First-principles data

YbFe4P12 (space group Im-3) by r²SCAN -> magnitude of m_s(Yb) with SOC 0.29 μ_B, magnitude of m_s(Fe) with SOC 0.34 μ_B, net spin magnetisation including spin-orbit coupling 1.56 μB per formula unit
KTl₂TcBr₈ (space group P2/m, #10) by r²SCAN+rVV10 -> magnitude of m_s(Tc) with SOC 1.92 μ_B, net spin magnetisation including spin-orbit coupling 2.05 μB per formula unit
K₂Mn₃I₈ (space group C2/m, #12) by r²SCAN+U+rVV10 -> magnitude of m_s(Mn) with SOC 4.62 μ_B
Rb₃Pa₂H₂O₅ (space group I4/mmm, #139) by r²SCAN -> magnitude of m_s(Pa) with SOC 0.34 μ_B, net spin magnetisation including spin-orbit coupling 0.86 μB per formula unit